DFT results

cubic SrTiO3, N replacing O, 1 of 24 replaced by DFT (PBE) → lattice constant a 3.941 Å, mean distance from the doped site to its 2 nearest neighbours 1.975 Å, change in volume per atom 0.547 %
rhombohedral Li2TaNbO6 (space group R3) by DFT-LDA (remark: doubtful: it includes the strain energy of another functional's geometry) → formation energy -2.96 eV per atom
FeAs2 (space group Pnnm), (010) surface, 14.7 Å film by DFT (PBE) (remark: doubtful) → calculated band gap 0.00 eV; vs measured: bulk FeAs2 (marcasite/loellingite type, Pnnm): band gap 0.2 eV (300 to 550 K, thermal gap, from slope Eg/2kT, resistivity vs temperature)
orthorhombic GeSi3 (space group Imm2) by rev-vdW-DF2 → formation energy 0.03 eV per atom
rhombohedral Sb, substitutional Bi, 1 of 32 replaced by r2SCAN meta-GGA → lattice constant a 4.350 Å, lattice constant c 11.60 Å, mean distance from the doped site to its 6 nearest neighbours 3.224 Å, change in volume per atom 0.641 %
1T-TaS2 (space group P-3m1) by optB88-vdW → density of states within about 0.2 eV of the Fermi level 0.518 states/eV per atom, mean Fermi velocity 5.141 10⁵ m/s
trigonal Mg3S2Se (space group P-3m1), P replacing Se, 1 of 4 replaced by WC (remark: doubtful: the moment doesn't fit the electron count, so bands are partly filled on this k-mesh) → net spin moment of the cell 0.556 μB, largest spin moment on one atom 0.231 μB
orthorhombic Th2SiGe (space group Pmc21) by PET-MAD-S 1.6 (machine-learned potential) → volume 24.2 Å³ per atom
rhombohedral LaTi2BiO6 (space group R32), N replacing O (3-fold site), 1 of 18 replaced by MACE-MPA-0 (machine-learned potential) → substitution energy 1.70 eV
triclinic Sn4P4IBr3 (space group P1) by rev-vdW-DF2 (remark: doubtful: it includes the strain energy of another functional's geometry) → energy of mixing from SnPI and SnPBr in the Cm structure 0.293 meV/atom
rhombohedral Sn4PbS3Te2(11-20) slab (space group R3m), thickness t = 4.3 Å by DFT (PBE) → ionization energy 4.67 eV
trigonal Hf2Se3Te (space group P3m1), Cl replacing Se (site 1 of 3), 1 of 12 replaced by PBE+D3(BJ) → density of states within about 0.4 eV of the Fermi level 0.476 states/eV per atom
Ta2NbSi6 (space group C222), (001) surface, 19.8 Å film by vdW-DF-C09 → density of states within about 0.2 eV of the Fermi level 0.569 states/eV per atom
monoclinic SnSi3CGe3(010) slab (space group Cm), thickness t = 3.8 Å by DFT (PBEsol) → ionization energy 4.94 eV
trigonal SrInAl2Sb(11-20) slab (space group P3m1), thickness t = 9.0 Å by DFT (PBE) → work function 3.28 eV
rhombohedral In4AlP5(11-20) slab (space group R3m), thickness t = 6.2 Å by DFT (PBE) → surface energy 0.65 J/m²
cubic MoAl12(001) slab (space group Im-3), thickness t = 7.6 Å by DFT (PBE) → work function 4.06 eV
orthorhombic CoCuAl2(010) slab (space group Pmn21), thickness t = 9.4 Å by DFT (PBEsol) → surface energy 1.74 J/m²
monoclinic Mg4HfTiO8 (space group C2/m), neutral antisite Ti on the Mg sublattice (4-fold site), 28-site supercell by r2SCAN meta-GGA → mean outward shift of the defect site's first shell of neighbours -0.141 Å, largest shift of a host atom 0.171 Å
tetragonal Y2Sc3N5(110) slab (space group I4/mmm), thickness t = 9.3 Å by PW91 → electron affinity 2.86 eV
TaTiS2Se2 (space group C2/m) by PET-OMat-S (machine-learned potential) (remark: doubtful: it includes the strain energy of another functional's geometry) → formation energy -1.06 eV per atom
trigonal Nb2W2Se5Te3 (space group P3m1), neutral antisite Nb on the W sublattice (site 2 of 2), 36-site supercell by rev-vdW-DF2 (remark: doubtful) → density of states within about 0.4 eV of the Fermi level 0.534 states/eV per atom
hexagonal Ti5Si3 (space group P63/mcm), neutral antisite Ti on the Si sublattice, 32-site supercell by DFT (PBEsol) → density of states within about 0.4 eV of the Fermi level 0.805 states/eV per atom
trigonal NbSi3C4 (space group P3m1), Ta replacing Nb, 1 of 4 replaced by DFT (PBE) → density of states within about 0.4 eV of the Fermi level 0.244 states/eV per atom
wurtzite GaAs(10-10) slab, thickness t = 17.5 Å by DFT (PBEsol) (remark: doubtful: it includes the strain energy of another functional's geometry) → surface energy 0.59 J/m²; vs measured: GaAs (F-43m): surface energy 0.76 J/m² (single crystal, (110) face, double cantilever beam)
AuIn2Sb2 (space group P2/c), (001) surface, 11.4 Å film by DFT (PBEsol) → surface energy 0.48 J/m²
Ca3GeO (space group Imma), Bi substituting for Ge, 1 in 6 by DFT-LDA (remark: doubtful: it includes the strain energy of another functional's geometry) → substitution energy -0.15 eV
GeSb2Se4 (space group R3m), Bi substituting for Se (next to 3 Ge), 1 in 16 by DFT-LDA → calculated gap between filled and empty levels 0.000 eV
orthorhombic PbSe (space group Cmcm), sheet, number of layers: 1 by rev-vdW-DF2 → mean distance to the nearest neighbour 2.818 Å, height between the outermost atoms 2.845 Å, lattice constant a 4.376 Å
monoclinic In5GaSe6 (space group Cm) by PBE+D3(BJ) → hole mass (harmonic mean over directions) 0.106 m_e
rhombohedral Al2O3 (space group R-3), neutral Al vacancy (site 1 of 3), 70-site supercell by r2SCAN meta-GGA → net spin moment of the cell 3 μB, largest spin moment on one atom 0.320 μB
monoclinic In4Ga3P6As (space group Cm), C replacing P (site 5 of 6), 1 of 12 replaced by r2SCAN meta-GGA → lattice constant a 17.62 Å, lattice constant b 3.965 Å, lattice constant c 9.874 Å, mean distance from the doped site to its 4 nearest neighbours 2.137 Å, change in volume per atom -3.396 %